First-principles data

Calculations on the ReSeTe (0 0 1) surface (space group F-43m) (film thickness 15.3 Å) with r2SCAN yield a work function of 4.68 eV.
Calculations on ordered Si₀.₂₅Ge₀.₇₅C (space group Cm) with r2SCAN yield a volume of 11.5 Å³ per atom.
Calculations on the Cu₆NiCo (11-20) surface (space group R3m) (film thickness 3.7 Å) with PBEsol yield a density of states within about 0.2 eV of the Fermi level of 0.664 states/eV per atom, a spin polarisation near the Fermi level of -53.05 % and a largest spin moment on one atom of 1.905 μB.
With PBEsol+D3(BJ), we obtain for the SnSrS₂ (0 1 0) surface (space group P2₁/m) (film thickness 4.1 Å) an ionization energy of 4.20 eV.
With PBEsol, we obtain for a S atom occupying a Cl lattice site (SCl) in NbRbCl₆ (space group R-3m) (site fraction 1/24) a lattice constant a of 9.563 Å, a lattice constant c of 8.654 Å, a mean distance from the doped site to its nearest neighbour of 2.327 Å and a change in volume per atom of -0.939 %.
With MS2, we obtain for neutral Al on the Zn site (AlZn) (next to 3 Al and 9 Zn) in Al₃Zn₄ (space group P6₃/m) (aluminum-rich, 28 atoms/cell) (remark: doubtful: it includes the strain energy of another functional's geometry) a formation energy of 0.15 eV.
With TM, we obtain for neutral Cs on the Tl site (CsTl) in TlCsBr₂ (space group R-3m) (28-atom supercell, elemental reference states) (remark: doubtful: it includes the strain energy of another functional's geometry) a formation energy of -2.15 eV.
With TASK, we obtain for a Nb atom occupying a Mo lattice site (NbMo) in MoRb₂O₂S₂ (space group C2/c) (site fraction 1/4) a net spin moment of the cell of 1.005 μB and a largest spin moment on one atom of 0.320 μB.